C6H18Cr2N12 (space group R-3) was studied in vdW-DF-C09, where its largest spin moment on one atom equals 2.853 μB. MnRuRhGa (space group R3m) was studied in rMS-RPBEl, where its density of states within about 0.4 eV of the Fermi level equals 0.536 states/eV per atom and its largest spin moment on one atom equals 3.346 μB. Within r2SCAN, Zr<sub>2</sub>MoGe<sub>6</sub> (space group C222) is found to have an elastic Debye temperature of 462.7 K. LaFeGa<sub>5</sub> (space group P4/mmm) was studied in PET-OMat-S (machine-learned potential) (remark: not the ground state), where its volume equals 19.1 Å³/atom. Within PBEsol, Y<sub>3</sub>Au<sub>2</sub>Ag<sub>3</sub> (space group P-62m) (uniaxial [11-20] strain of +3%, laterally clamped) is found to have a density of states within about 0.2 eV of the Fermi level of 0.604 states/eV per atom, an energy relative to the unstrained cell of 7.471 meV/atom and a uniaxial stress, positive in tension of 3.616 GPa. Within mBEEF, NiRhAl<sub>4</sub> (space group Cmmm) is found to have a calculated band gap of 0.00 eV. PbGe<sub>4</sub>SiN<sub>8</sub> (space group I-4) (-0.8% uniaxial deformation along [001]) was studied in PET-OMat-S (machine-learned potential), where its volume equals 12.3 Å³/atom. Cs<sub>2</sub>FeBrF<sub>6</sub> (space group I4/mmm) ((101)-layered antiferromagnetic order) was studied in N12-SX, where its magnetic moment equals 0.00 μB/atom. ZrIr6Al (space group P4/mmm) (+1% uniaxial strain along [001]) was studied in r2SCAN+SOC, where its volume equals 14.8 Å³/atom. CsRbCu<sub>4</sub>Cl<sub>4</sub>I<sub>2</sub> (space group Pm) was studied in LDA (remark: doubtful), where its hole mass (harmonic mean over directions) equals 2.394 m_e. InB<sub>2</sub>P<sub>2</sub>Sb (space group P3m1) (keeping the GaB<sub>2</sub>P<sub>2</sub>Sb lattice) was studied in r2SCAN, where its mean distance to the nearest neighbour equals 2.106 Å and its mean distance from the In site to its 4 nearest neighbours equals 2.390 Å. Co<sub>3</sub>Ni<sub>2</sub>AgIn<sub>2</sub> (space group R3m) was studied in r2SCAN+rVV10 (remark: doubtful: it includes the strain energy of another functional's geometry), where its formation energy equals 0.21 eV/atom. YZrSbO6 (space group P-31m) was studied in HSE06, where its calculated band gap equals 3.64 eV. Ta4Te7S (space group Pm) was studied in optB88-vdW, where its density of states within about 0.4 eV of the Fermi level equals 0.546 states/eV per atom. Within SevenNet-l3i5 (machine-learned potential), Cs<sub>3</sub>SO<sub>4</sub>Cl (space group P-43m) is found to have a formation energy of -1.79 eV/atom. Within HSE06, Ba3Sc2Cr2As2O5 (space group I4/mmm) is found to have a magnetic moment of 0.00 μB/atom. PuTl<sub>3</sub> (space group Pm-3m) ((111) in-plane biaxial strain of +3%) was studied in HSE06, where its magnetic moment equals 0.00 μB/atom. Within PET-OMat-S (machine-learned potential), Ag2CdSnSe2Te2 (space group Ama2) is found to have a shear modulus (Hill average) of 7.78 GPa, a Young's modulus (Hill average) of 21.74 GPa, a highest zone-centre vibration of the computed cell of 185.1 cm⁻¹, an energy relative to the Fmm2 order of 54.00 meV/atom, a Poisson's ratio (Hill average) of 0.398 and a longitudinal speed of sound in a polycrystal of 2.876 km/s. KTlI<sub>2</sub> (space group R-3m) was studied in SevenNet-0 (machine-learned potential), where its shear modulus (Hill average) equals 2.99 GPa, its Young's modulus (Hill average) equals 8.28 GPa, its elastic constant C11 equals 16.68 GPa, its elastic constant C12 equals 8.52 GPa, its elastic constant C13 equals 11.47 GPa and its elastic constant C33 equals 12.80 GPa. WMoSSe3 (space group Pm) (-0.8% uniaxial strain along [010]) was studied in rev-vdW-DF2, where its hole mass (harmonic mean over directions) equals 0.951 m_e, its energy relative to the unstrained cell equals 0.797 meV/atom and its uniaxial stress, positive in tension equals -1.524 GPa. Ca2ReRh3 (space group R-3m) was studied in WC, where its density of states within about 0.2 eV of the Fermi level equals 0.532 states/eV per atom. Within PBEsol, Cd<sub>4</sub>HgSe<sub>2</sub>Te<sub>3</sub> (space group R3m) (uniaxial [11-20] strain of +3.6%, laterally clamped) is found to have an energy relative to the unstrained cell of 7.817 meV/atom and a uniaxial stress, positive in tension of 2.305 GPa. Within SevenNet-0 (machine-learned potential), TaMoCo6 (space group I4mm) is found to have a shear modulus (Hill average) of 59.91 GPa, a Young's modulus (Hill average) of 166.1 GPa, an elastic constant C11 of 294.1 GPa, an elastic constant C12 of 230.3 GPa, an elastic constant C13 of 214.6 GPa and an elastic constant C33 of 289.1 GPa. Within LAK, C<sub>10</sub>H<sub>8</sub>N<sub>6</sub> (space group P2<sub>1</sub>) (remark: doubtful) is found to have an electron effective mass of 3.46 m_e. Within PBEsol, AgAlSe<sub>2</sub> (space group Pna2<sub>1</sub>) (keeping the AgAlS<sub>2</sub> lattice) (remark: doubtful: a control may not isolate what it is meant to, or may not be quite as described) is found to have a hole mass (harmonic mean over directions) of 0.664 m_e. Within optB86b-vdW, CdPt4PdSb (space group P4/mmm) is found to have a calculated band gap of 0.00 eV. Within HSE06, Ti<sub>3</sub>SiB (space group Cmcm) (at 6 GPa) is found to have a density of states within about 0.2 eV of the Fermi level of 0.463 states/eV per atom. BaLaMn<sub>2</sub>S<sub>5</sub> (space group P4/mmm) ((001) in-plane biaxial strain of -1.5%) was studied in PBEsol, where its strain normal to the (001) plane equals 1.062 %. Within r2SCAN, YTaGe (space group P4/nmm) is found to have a bulk modulus of 114 GPa. IrPt4Ag3 (space group P3m1) (+1.5% biaxial strain in the (0001) plane) was studied in r2SCAN (remark: doubtful), where its magnetic moment equals 0.27 μB/atom. Within HSE12, Pd2AuAgSn4 (space group P-3m1) (+1.5% uniaxial strain along [0001]) is found to have a calculated band gap of 0.00 eV. In2GaPBi2 (space group I-4m2) was studied in PBEsol, where its calculated band gap equals 0.00 eV.